Calculated properties

When the Tb2Mo3Si4(100) surface (space group P21/c, #14) (Si termination above Tb) is calculated with DFT (r2SCAN), the change in distance of the outermost Si atoms from the slab midplane on relaxation is -0.03 Å.

We ran DFT (r2SCAN) on the (101) surface of Ag2InBSe4 (space group I-4) (ending in Se over B, Se and In, from the bulk band edges) and found that its ionization energy is 5.73 eV.

We ran DFT (r2SCAN) on the (101) surface of ErIrSi (space group Pnma) (ending in Er2Si over Ir) and found that its change in distance of the outermost Er atoms from the slab midplane on relaxation is -0.01 Å and its change in distance of the outermost Si atoms from the slab midplane on relaxation is -0.11 Å.

We ran DFT (r2SCAN) on the ordered Sn0.875Ge0.125O2(100) surface (space group Immm, #71) (4 O termination above Sn7GeO8, from the bulk band edges) and found that its CBM depth below vacuum is 6.41 eV.

When the NdRhSi2(010) surface (space group Cmcm, #63) (a half layer of Si termination above Nd and, on the other side, a half layer of Si termination above Si) is calculated with DFT (r2SCAN), the mean E_surf is 1.71 J m-2 and the azimuthally averaged mean surface stress (tensile > 0) is 0.3 N/m.

When the BaSnS3(011) surface (space group Pnma, #62) (Ba termination above S, from the bulk band edges) is calculated with r²SCAN+rVV10, the ionization energy is 5.26 eV.

When the CuSnIrS4(100) surface (space group Imma, #74) (Sn termination above S, from the bulk band edges) is calculated with DFT (r2SCAN), the ionization energy is 4.70 eV.

When Bi2Sn2Se5 (space group P-3m1) is calculated with r²SCAN+rVV10, the monolayer electron affinity is 4.94 eV, the monolayer thickness t (top to bottom atomic plane) is 13.97 Å, the layer strain upon isolation from the bulk is -0.2 %, the bulk interlayer spacing is 16.70 Å and the shortest interatomic distance between layers is 3.67 Å.

We ran r²SCAN on a learned potential's paths on Ca migration by the vacancy mechanism in Ca2Ge7O16 (space group P-4b2) (charge: 2, path: the easiest that leads in all three directions) and found that its Em (3D) is 2.46 eV.

When the In6MoO12(11-20) surface (space group R-3, #148) (In termination above O, O, In and O) is calculated with DFT (r2SCAN), the surface energy per unit area is 1.11 J m-2.

We ran r²SCAN+rVV10 with HSE06 band edges on a neodymium dopant on a cadmium site (Nd_Cd) in ordered CdSe0.5S0.5 (space group P3m1, #156) (Wyckoff 1a (0, 0, 0), at the chemical potential limit that most favors the defect) and found that its formation energy ΔEf with the Fermi level at the center of the bandgap is 0.43 eV.

We ran hybrid DFT (HSE06) on the CuGaSeS(011) surface (space group I212121, #24) (Cu termination above Se, from the bulk band edges) and found that its ionization energy is 5.66 eV.

We ran r²SCAN+rVV10 on the BaPdSb2(001) surface (space group Cmcm, #63) (BaPdSb2 termination above BaPdSb2) and found that its work function φ is 3.70 eV.

We ran r²SCAN+rVV10 on the ordered W0.25Mo0.75Se2(0001) surface (space group P-6m2, #187) (Se termination above Mo, Se, Se, Mo, Se, Se and Mo and, on the other side, Se termination above W) and found that its mean E_surf is 0.20 J m-2, its cleavage energy is 24.8 meV Å⁻² and its azimuthally averaged mean surface stress (tensile > 0) is 0.0 N/m.

When Dy on Zn's site in inverse spinel Zn2SnO4 (space group Imma) (site 4e at 0 0.25 0.64) is calculated with r²SCAN with HSE06 band edges (remark: further charges may be stable; 4f levels left out), the ε(+1/0) − Ev is 2.79 eV and the Ec − ε(+1/0) is 0.03 eV.

We ran r²SCAN+rVV10 on the AlNb4Te4Se4(111) surface (space group F-43m, #216) (Al termination above Se) and found that its work function φ is 5.32 eV.

We ran hybrid DFT (HSE06) on B on C's site next to interstitial O in 4H-SiC (space group P63mc) and found that its E_bind (positive if bound) for p-type limit, EF = Ev is 3.20 eV, its E_bind (positive if bound) for EF = Ev + Eg/2 is 1.09 eV, its E_bind (positive if bound) for n-type limit, EF = Ec is -0.71 eV and its E_bind (positive if bound) for neutral defects is 1.77 eV.

We ran r²SCAN+U on a neutral missing tin atom (v_Sn) in Sn2MoO6 (space group P42/mnm, #136) (Sn-rich) and found that its Δμ_tot is 2 μ_B.

We ran DFT (r2SCAN) on a neutral Ba vacancy in monoclinic BaBiO3 (space group C2/m) (Ba-rich) and found that its Δμ_tot is 0.0 μ_B.

We ran DD-RSH-CAM on a missing hydrogen atom (v_H) in AgC3N2H6S (space group P-1, #2) (2i site at (0.4, 0.34, 0.5)) (remark: further charges may be stable) and found that its ε(+1/0) − Ev is 3.05 eV, its Ec − ε(+1/0) is 3.14 eV, its ε(0/-1) − Ev is 5.26 eV and its Ec − ε(0/-1) is 0.93 eV.

When the (100) surface of Cu3Zn (space group Pm-3m) (ending in 2 Cu over CuZn) is calculated with DFT (r2SCAN), the work function φ is 4.46 eV.

When the (001) surface of SrMgIn3 (space group I-4m2) (ending in In over MgIn) is calculated with DFT (r2SCAN), the work function φ is 4.23 eV.

When a missing scandium atom (v_Sc) in Na3NdSc2Te6 (space group C2/m, #12) (at the allowed chemical potentials that minimize its formation energy) is calculated with r²SCAN+rVV10 with HSE06 band edges (remark: further charges may be stable), the formation energy at the VBM for charge state +1 is 1.50 eV, the formation energy at the VBM for charge state -1 is 2.54 eV, the formation energy at the VBM for charge state -2 is 2.86 eV and the formation energy at the VBM for charge state -3 is 3.48 eV.

We ran r²SCAN+rVV10 with HSE06 band edges on antisite selenium on the bismuth sublattice (Se_Bi) in LaBi3Se6 (space group P21/m, #11) (at (0.97, 0.25, 0.69) on a 2e lattice site) (remark: further charges may be stable) and found that its ε(+1/-1) − Ev is 0.74 eV and its Ec − ε(+1/-1) is 0.84 eV.

We ran DFT (r2SCAN) on the (102) surface of BaMg4Si3 (space group P4/mmm) (ending in Mg over Si) and found that its work function φ is 3.47 eV.

When the nitrogen–lithium complex (N_O–Li_Zn) in InGaZnO4 (space group P2/m, #10) (atomically ordered alloy) is calculated with DFT (r2SCAN), the E_bind (positive if bound) for Li_Zn^-1 + N_O^0 → (Li_Zn-N_O)^-1 is 0.01 eV and the E_bind (positive if bound) for Li_Zn^-1 + N_O^-1 → (Li_Zn-N_O)^-2 is -0.70 eV.

We ran DFT (r2SCAN) on a neutral Ir vacancy in Ir5Sn7 (space group I4mm) (site 8d at 0.24 0 0.32, Ir-rich) and found that its energy of formation with atoms fixed at their unrelaxed positions is 1.36 eV and its Δμ_tot is 0.0 μ_B.

When a lithium dopant on a mercury site (Li_Hg) in MgHgZn2S4 (space group I-42m, #121) is calculated with r²SCAN with HSE06 band edges (remark: further charges may be stable), the ε(0/-1) − Ev is 0.39 eV and the Ec − ε(0/-1) is 2.28 eV.

When a missing silver atom (v_Ag) in Ag2GaBO4 (space group I-4, #82) (Wyckoff site 2c, atomic coordinates 0, 0.5, 0.25) is calculated with r²SCAN with HSE06 band edges, the no. of unpaired electrons for defect charge 0 is 1 and the no. of unpaired electrons for defect charge -1 is 0.00.

When a self-trapped hole in orthorhombic BeSiN2 (space group Pna21) is calculated with DFT (r2SCAN), the self-trapping energy EST is 0.15 eV, the level energy relative to the VBM (E − E_VBM) is 1.31 eV and the distortion energy E_dist is 1.16 eV.

When C10H8MnN6O4S2 (space group P-1) is calculated with hybrid DFT (HSE06), the theoretical monolayer energy gap is 2.01 eV.

We ran hybrid DFT (HSE06) on the LiSr3SbO6(11-20) surface (space group R-3c, #167) (2 Sr termination above 2 O, from the bulk band edges) and found that its ionization energy is 4.60 eV.